Computed values

* the reactant complex of the gas-phase oxidative addition CuI + CH3CH2I → Cu(C2H5)I2, singlet: ωB97X-D3(BJ) length of the C–I bond that is cleaved in the reaction 2.14 angstrom, Mayer bond order (MBO) of the C–I bond cleaved during the reaction 0.99, Cu–C distance (bond formed in the reaction) 3.39 angstrom, MBO(Cu–C) for the bond formed during the reaction 0.00, Cu–I distance (bond formed in the reaction) 2.47 angstrom, MBO(Cu–I) for the bond formed during the reaction 0.62